Calculated properties

a Ga dangling bond (backed by three As) near the interface of HfO2 on GaAs(110) (1.0 Å into the GaAs from interface 2, the lower (110) face of GaAs against HfO2, total charge 0, reaction: Ga• + H2O → Ga-OH + H) was studied in HSE06 (remark: one path at one site in one model; the dangling bond's spin starts on another atom; the released atom ends up bonded, not free; not checked against measurements), where its E$_{TS}$ − E(DB⁰) − E(H$_2$O, gas) equals 0.69 eV and its relative energy of the final state (zero: separated neutral dangling bond and H$_2$O gas molecule) equals -0.23 eV.